First-principles data

Q: What does r2SCAN give for an O atom (bonded to 2 In, 1 Ga and 1 Zn; 3.92 Å from the defect) at interstitial H (charge +1; as a hydroxyl; nearest metals In at 2.4 Å, Zn at 2.5 Å, Zn at 2.6 Å, In at 2.6 Å and Ga at 2.7 Å) in a-InGaZnO4 (remark: not checked against measurements; a learned potential made the glass; without the cell's charged background, about 0.2 eV higher per unit of positive charge; with the core hole its sign may differ)?
A: The initial-state oxygen 1s core-electron binding energy minus its mean value in the film without defects is 0.34 eV and the defect-induced initial-state shift in the O 1s binding energy of the same atom is 0.11 eV.